r2SCAN gives YZnSi (P63/mmc) a density of states at the Fermi level of 0.44 per eV per atom.

r2SCAN+rVV10 gives Ba3In4Bi2 (C2/m) a solar absorptivity of the opaque material of 50 %, a daylight transmittance of a 10 nm film of 21 %, a hyperbolic spectral bandwidth Δ(ħω) of 0.00 eV and an interband ε_2 averaged over 800–2500 nm of 19.

r2SCAN gives Ti3FeAl3Si2 (P-62m) (remark: metallic, and in good metals electrons carry most of the heat) a B/G of 1.63, a P-wave velocity V_P of 7.55 km/s, a shear sound velocity of 4.39 km/s, a Debye velocity of 4.87 km/s, a characteristic Debye temperature Θ of 591 K and a κ_min of 1.5 W m-1 K-1.

r2SCAN+rVV10 predicts that PtH2Cl6 (C2/c) has a formation energy per atom of -0.62 eV atom⁻¹.